First-principles data

cubic ordered Mg0.25Cd0.75S [P-43m], temperature: 300 by Boltzmann equation in PET-MAD, on a structure that the potential relaxed and DFT didn't => wave-like tunneling fraction of κL at room temperature from the Boltzmann transport equation with a machine learning potential 2.52 %, 4-phonon scattering normalised by total scattering for heat-transporting modes at room temperature (phonon Boltzmann equation, MLFF) 20.0 %, thermal-conductivity-weighted median phonon mean free path at room temperature from the BTE with a machine-learning interatomic potential 134.2 nm, a-axis lattice thermal conductivity at room temperature (BTE, machine-learned potential) 8.69 W m-1 K-1, MLIP-BTE κl ∥ b at room temperature 8.69 W m-1 K-1, c-axis κ_lat at room temperature from Boltzmann transport with a machine-learned force field 8.69 W m-1 K-1